First-principles data

With DFT (r2SCAN), we obtain for beryllium on the gallium sublattice at the Ga-core 30° Shockley partial dislocation in AsGa in F$\bar{4}$3m (Burgers vector 1/6⟨112⟩, line along ⟨110⟩, glide plane (111), core structure: glide set, with its core atoms paired along the line, one defect per 16.0 Å of line) a distance from Be to its nearest atom (in the bulk, charge -1) of 2.29 Å and a Löwdin charge of Be (in the bulk, charge -1) of 1.36 e. Calculations on interstitial Be in amorphous SiO$_{2}$ (charge 0, mean over cells' lowest sites) with DFT (r2SCAN) (remark: this method missed its lab check; a learned potential made the glass) yield a distance from Be to its nearest atom of 1.47 Å. With DFT (r2SCAN), we obtain for interstitial Be in amorphous Si$_{3}$N$_{4}$ (charge +1, mean over cells' lowest sites) (remark: this method missed its lab check; a learned potential made the glass; the guest binds to a flaw of the glass in some cells; charge or spin leaves the guest in some cells) a distance from Be to its nearest atom of 1.64 Å. With DFT (r2SCAN), we obtain for Be on In's site at the P core of the 90° Shockley partial in InP in F-43m (Burgers vector 1/6⟨112⟩, line along ⟨110⟩, glide plane (111), core structure: glide set, with the double-period reconstruction, one defect per 16.7 Å of line) a distance from Be to its nearest atom (in the bulk, charge -1) of 2.26 Å and a Löwdin charge of Be (in the bulk, charge -1) of 1.37 e.